DFT results

PBEsol run on BeMg₃Se₂Te₂ (space group Pmm2, no. 25) finished: Debye temperature from elastic constants = 228.2 K
r2SCAN run on Ti2ZnIn (space group P4/mmm) finished: volume per atom = 17.1 Å³/atom
PBEsol run on tetragonal BaO₂ (space group I4/mmm, no. 139) finished: static dielectric constant κ = 15.9 [observed: static permittivity = 10.7 (C11, at 2 MHz)]
r2SCAN run on Mg₂BeHgZn₂S₆ (space group C2, no. 5) finished: ΔH_f = -1.11 eV atom⁻¹
PBEsol run on Nb₃C₂P (space group P6₃/mmc, no. 194) (remark: without LO-TO splitting) finished: highest Γ-point phonon frequency = 619 cm^-1
PET-OMAD-S+D3(BJ) (machine-learned potential) run on beryllium zinc telluride (BeZn₃Te₄) (space group I4̄2m, no. 121), +2% biaxial strain in the (001) plane, other dimensions held finished: strain energy = 7.465 meV/atom, ⟨σ_∥⟩ (tension positive) = 2.245 GPa
TM run on aluminum oxide (Al₂O₃) (space group R3m, no. 160) finished: ΔH_f = -3.03 eV atom⁻¹ [observed: Al2O3 (corundum, R-3c): formation enthalpy = -1661.7 kJ/mol, or -3.4444 eV/atom (298.15 K)]
PBEsol run on intermetallic Cd₄Al (space group Immm, no. 71) finished: volume per atom = 20.3 Å³/atom
PBEsol run on sodium gold titanium sulfide (NaAu₃TiS₄) (space group P4̄3m, no. 215) (remark: doubtful: the gap is so narrow that the bands may be inverted) finished: directionally averaged hole effective mass (harmonic mean) = 0.450 m0
vdW-DF2 run on europium manganese antimonide (EuMn₂Sb₂) (space group P3m1, no. 156) finished: ΔH_f = -0.31 eV atom⁻¹
r2SCAN run on rubidium gold chloride (Rb₂AuCl) (space group R3m, no. 160) finished: directionally averaged hole effective mass (harmonic mean) = 2.623 m0
PBEsol run on sodium tin chloride (Na₂SnCl₆) (space group P3̄1m, no. 162) finished: average ε_∞ = 3.049, isotropically averaged refractive index n(λ → ∞) = 1.746
CAM-B3LYP run on barium magnesium cadmium oxide (Ba₃Mg₂CdO₆) (space group C2, no. 5) finished: transverse acoustic velocity v_T in polycrystalline form = 2.673 km s⁻¹, Debye temperature from elastic constants = 340.6 K
HSE06 run on CsRbLi2S2 (space group P4mm) finished: calculated E_g^dir = 3.798 eV
GAM run on rubidium sodium zinc arsenide (RbNaZn₂As₂) (space group P3̄m1, no. 164) finished: elastic stiffness c33 = 28.78 GPa, elastic stiffness c44 = 10.35 GPa, Poisson's ratio (Voigt–Reuss–Hill average) = 0.215, polycrystalline longitudinal sound velocity = 3.583 km s⁻¹, transverse acoustic velocity v_T in polycrystalline form = 2.159 km s⁻¹, Debye temperature from elastic constants = 235.9 K
MACE-MPA-0 (machine-learned potential) run on Ca₂HfOS₃ (space group Immm, no. 71) finished: Hill shear modulus = 39.80 GPa, polycrystalline Young's modulus (Hill) = 102.9 GPa, Poisson's ratio (Voigt–Reuss–Hill average) = 0.292, polycrystalline longitudinal sound velocity = 5.667 km s⁻¹, transverse acoustic velocity v_T in polycrystalline form = 3.070 km s⁻¹, Debye temperature from elastic constants = 370.7 K
r2SCAN run on MgFeF6 (space group R-3), +1.6% biaxial strain in the (0001) plane (remark: doubtful: two programs disagree under PBEsol) finished: cell length a = 5.110 Å, lattice constant c = 13.12 Å
PET-OMat-S (machine-learned potential) run on strontium calcium thallium arsenide (SrCa₂Tl₂As₄) (space group C2/m, no. 12) finished: lowest zone-center optical phonon frequency (negative if imaginary) = 39.67 cm^-1
HSE12s run on ruthenium palladium silicide (RuPdSi) (space group P4/nmm, no. 129) (remark: doubtful: it relaxed to a cell whose proportions differ from the given one's by over 8%) finished: volume per atom = 14.8 Å³/atom
vdW-DF2 run on intermetallic NiAgCu₂ (space group P4mm, no. 99) (remark: doubtful: it relaxed to a cell whose proportions differ from the given one's by over 8%) finished: volume per atom = 14.3 Å³/atom
PBEsol run on PbZrO3 (space group R-3) finished: lowest zone-center optical phonon frequency (negative if imaginary) = 86.25 cm^-1
r2SCAN run on Be₄CdSSe₄ (space group Imm2, no. 44) finished: volume per atom = 18.6 Å³/atom
MS0 run on intermetallic BaPtZn₂Sn (space group I4mm, no. 107) finished: DOS within ~0.2 eV of E_F = 0.447 states/eV per atom
PBEsol run on KClF₂ (space group R3̄m, no. 166) finished: static dielectric constant κ = 5.9
PBEsol run on intermetallic Cu₃Sn (space group P6₃/mmc, no. 194), +2% biaxial strain in the (0001) plane, other dimensions held finished: DOS within ~0.2 eV of E_F = 0.292 states/eV per atom, strain energy = 8.678 meV/atom, ⟨σ_∥⟩ (tension positive) = 4.749 GPa
HSE06 run on intermetallic W₂Pt (space group I4/mcm, no. 140) finished: lowest zone-center optical phonon frequency (negative if imaginary) = 66.89 cm^-1
r2SCAN+rVV10 run on In5AlAs3Sb3 (space group P3m1) finished: volume per atom = 30.4 Å³/atom
PET-OMAD-S+D3(BJ) (machine-learned potential) run on scandium indium yttrium nitride (Sc₂InY₃N₆) (space group P3̄m1, no. 164) finished: volume per atom = 12.6 Å³/atom
HSE06 run on magnesium cobalt arsenide (Mg₂Co₃As) (space group R3̄m, no. 166) (remark: doubtful: the run may have ended in a false, metastable or unconverged electronic or spin state) finished: magnetic moment = 0.74 μ_B/atom
PBEsol run on Na₄Hg₄TeSe₃ (space group Cm, no. 8) finished: directionally averaged hole effective mass (harmonic mean) = 0.741 m0, highest Γ-point phonon frequency of the simulation cell = 223.3 cm^-1, ΔH_mix relative to NaHgSe (C2/m) and NaHgTe (C2/m) = 1.381 meV/atom
HSE06+D3(BJ) run on SiC (space group Cmmm, no. 65), +1.6% biaxial strain in the (001) plane finished: strain energy = 6.586 meV/atom, ⟨σ_∥⟩ (tension positive) = 4.637 GPa
r2SCAN+rVV10 run on V6AlGe (space group Pm-3) finished: DOS within ~0.2 eV of E_F = 1.179 states/eV per atom, spin polarization around the Fermi energy = -24.26 %, largest atomic spin magnetic moment = 0.333 μ_B